{"formula": "Si(110)–SiO2 interface", "case": "Si atom (bonded to 4 O at 1.57 to 1.74 Å; 2.4 Å from the defect's centre; 2.1 Å into the amorphous SiO2 from the interface) at interstitial H (charge +1; 3.0 Å into the amorphous SiO2 from the interface) in a stack", "xc": "PBEsol ΔSCF on HSE06 geometries", "remark": "atoms' shifts narrowly missed their lab check; one small model of the interface; the frozen core made Si's shifts 12% too large in test molecules; includes this model's interface dipole", "core-level Si 2p binding-energy shift (relative to the mean line inside the Si without the defect) [eV]": 4.43, "initial-state part of the Si 2p shift (relative to the mean line inside the Si without the defect) [eV]": 2.47, "final-state (screening) part of the Si 2p shift (relative to the mean line inside the Si without the defect) [eV]": 1.96}